Simulation summary

Crystal	System	Functional	Remark	Minimum energy thermochemically required for the reaction at 0 K [eV]
gas-phase dissociative ionization e⁻ + Al(MeCp)Me → Al(MeCp) + CH3⁺ + 2 e⁻	-	ωB97M-V//ωB97X-D3(BJ)	not checked against measurements	10.69
dissociative electron attachment to gas-phase HfOF yielding HfO⁻ + F	-	CCSD(T)//ωB97X-D3(BJ)	not checked against measurements	5.12
gas-phase ion-pair formation e⁻ + Si(nPr)(OMe) → Si(OMe)⁺ + nPr⁻ + e⁻	-	r2SCAN-D4//ωB97X-D3(BJ)	not checked against measurements	9.30
gas-phase dissociative ionization e⁻ + FeCpMe(CO) → FeMe(CO)⁺ + Cp + 2 e⁻	-	B2GP-PLYP-D3(BJ)//ωB97X-D3(BJ)	not checked against measurements	10.55
gas-phase ion-pair formation e⁻ + MoOCl(OMe) → MoOCl⁻ + OCH3⁺ (rearranged) + e⁻	-	B2GP-PLYP-D3(BJ)//ωB97X-D3(BJ)	not checked against measurements; a ground state's spin is unsure	9.93
gas-phase dissociative ionization e⁻ + MeCN → CH2CN + H⁺ + 2 e⁻	parent molecule: acetonitrile	CCSD(T)//ωB97X-D3(BJ)	-	17.70
gas-phase dissociative ionization e⁻ + ReO(OMe) → Re(OMe)⁺ + O + 2 e⁻	-	r2SCAN-D4//ωB97X-D3(BJ)	not checked against measurements	14.42
the gas-phase dissociative ionization e⁻ + CCl2Br → CClBr⁺ + Cl + 2 e⁻	-	ωB97M-V//ωB97X-D3(BJ)	not checked against measurements	11.88
gas-phase dissociative electron attachment e⁻ + InMe(OEt) → InMe⁻ + OEt	-	PBE0-D3(BJ)//ωB97X-D3(BJ)	not checked against measurements; a structure keeps a stray imaginary mode	1.52
electron-induced dipolar dissociation of gaseous (AlBr3)2 to AlBr3⁺ + AlBr3⁻	-	PBE0-D3(BJ)//ωB97X-D3(BJ)	not checked against measurements	9.95
gas-phase formation of the bare Si⁺ ion via e⁻ + Si(NCO) → Si⁺ + NCO + 2e⁻	-	r2SCAN-D4//ωB97X-D3(BJ)	not checked against measurements	12.95
gas-phase dissociative electron attachment e⁻ + Mo(NtBu)2Me → Mo(NtBu)Me⁻ + NtBu	-	B2GP-PLYP-D3(BJ)//ωB97X-D3(BJ)	not checked against measurements; spin-contaminated	4.48
dissociative ionization of gaseous W(CO)(PH3) by electron impact to give W(PH3) + CO⁺ + 2 e⁻	-	B2GP-PLYP-D3(BJ)//ωB97X-D3(BJ)	not checked against measurements; a ground state's spin is unsure	16.05
electron-impact ion-pair formation of Ir⁺ and I⁻ from gas-phase IrI	-	r2SCAN-D4//ωB97X-D3(BJ)	not checked against measurements; a ground state's spin is unsure	8.60
gas-phase dissociative ionization e⁻ + Ru(EtCp)2 → Ru(EtCp)⁺ + EtCp + 2 e⁻	-	B2GP-PLYP-D3(BJ)//ωB97X-D3(BJ)	not checked against measurements	11.70
dissociative electron capture by gaseous Ge(O)H to give GeH + O⁻	-	r2SCAN-D4//ωB97X-D3(BJ)	not checked against measurements	3.31
gas-phase dissociative electron attachment e⁻ + YCp2 → YCp + Cp⁻	-	B2GP-PLYP-D3(BJ)//ωB97X-D3(BJ)	not checked against measurements; a ground state's spin is unsure	2.42
dissociative electron attachment to gas-phase NiOF yielding NiO⁻ + F	-	PBE0-D3(BJ)//ωB97X-D3(BJ)	not checked against measurements; a ground state's spin is unsure	3.08
gas-phase dissociative ionization e⁻ + GeH2(NCMe) → GeH2 + MeCN⁺ + 2 e⁻	NCMe: acetonitrile	PBE0-D3(BJ)//ωB97X-D3(BJ)	not checked against measurements	12.55
dissociative electron attachment to gas-phase VOF yielding VF⁻ + O	-	r2SCAN-D4//ωB97X-D3(BJ)	not checked against measurements	5.77
gas-phase dissociative electron attachment e⁻ + SiPh(OMe)2 → SiPh(OMe)⁻ + OCH3	-	PBE0-D3(BJ)//ωB97X-D3(BJ)	not checked against measurements	2.50
gas-phase dissociative ionization e⁻ + Y(vinyl)Cl2 → Y(vinyl)Cl + Cl⁺ + 2 e⁻	-	B2GP-PLYP-D3(BJ)//ωB97X-D3(BJ)	not checked against measurements	18.24
gas-phase dissociative electron attachment e⁻ + SiMe2(OMe) → SiMe(OMe)⁻ + CH3	-	PBE0-D3(BJ)//ωB97X-D3(BJ)	not checked against measurements	2.11
electron-induced heterolytic cleavage GeHF3 → GeF3⁺ + H⁻ in the gas phase	-	B2GP-PLYP-D3(BJ)//ωB97X-D3(BJ)	not checked against measurements	13.15